PbSb2Te4 (R-3m), (0001) surface | r2SCAN+rVV10 | ionisation energy: 5.28 eV
(10-1)-oriented Rb6AlSb3 surface (P21/m) | r2SCAN+rVV10 | ionisation energy: 1.92 eV